Simulation summary

| compound | case | functional | remark | Hf 4f7/2 BE (vs. E_vac of the adsorbate-free surface, one-point calibration to experiment) [eV] |
|---|---|---|---|---|
| clean monoclinic HfO2(001) surface | surface Hf atom (bonded to 5 O, and to 2 Cl of the adsorbate; 0.7 Å below the adsorbate-free surface's top heavy atom) beside reacted TiCl4 (split into Cl3Ti (on Hf and O) and Cl (on Hf)), coverage = 0.95/nm2 | HSE06 ΔSCF on r2SCAN+rVV10 geometries | its lab check passed, but had no case like this; the surface is metastable, as it has a lower form; its calibration, in a metal, may not carry over; other products may be lower; less sure for a transition metal in a compound | 22.20 |